DFT results

Within transition-state theory on RPBE//r²SCAN+rVV10, the reaction O-WF5* + glycol → O-WF4(OCH2CH2OH)* + HF (co-reactant's ligand exchange; following O-H* + WF6 → O-WF5* + HF; the grafted W is bonded to one O of the surface) on α-cristobalite SiO2(101) with 4.9 single silanols per nm² (1.63 nm² cell) (remark: r2SCAN+rVV10 missed its lab check on barriers) is found to have a log10 surface reaction rate constant (s⁻¹, from the adsorbed state, 400 °C) of -0.3.